Calculations on a pair made of a N-on-O substitution and a N-on-O substitution in ordered Hf0.5Zr0.5O2 [Pc, #7] (an ordered alloy, in its lowest form at each charge) with HSE06 (remark: the spin is unsure; the supercell may bias an open shell's anisotropy; its two charges lie on unlike sites or axes; not checked against measurements) yield an ε(+3/+2) − E_VBM at ΔV/V = -1.5% (hydrostatic) of 1.895 eV, an ε(+3/+2) − E_VBM at ΔV/V = +1.5% (hydrostatic) of 2.077 eV, a thermodynamic transition level ε(+3/+2) relative to the valence band maximum under -2% biaxial strain in the (001) plane of 1.737 eV, a thermodynamic transition level ε(+3/+2) relative to the valence band maximum under +2% biaxial strain in the (001) plane of 2.356 eV, a CTL (+3/+2) referenced to the valence band edge at -1% strain, uniaxial loading along [100] of 1.872 eV and a CTL (+3/+2) referenced to the valence band edge at +1% strain, uniaxial loading along [100] of 2.091 eV. Calculations on a pair made of a Ga-on-Sn substitution and a Sb-on-Sn substitution in tetragonal rutile tin(IV) oxide (charge +1, spin 1/2, about Cs symmetry, nucleus: Ga with 6 O at 1.96 to 2.16 Å, part of the defect, 2.16 Å from the atom with the most spin) with DD-PBE0 on HSE06 geometries yield a ⁶⁹Ga quadrupolar coupling constant CQ of 21.4 MHz and a Voronoi spin population of the atom of -0.007 electrons.